DFT results

With AM05, we obtain for Sr2PdPtO6 [P312] (remark: doubtful: it includes the strain energy of another functional's geometry) an energy relative to the composition-weighted average of SrPdO3 and SrPtO3 in their P6322 forms of -2.395 meV/atom.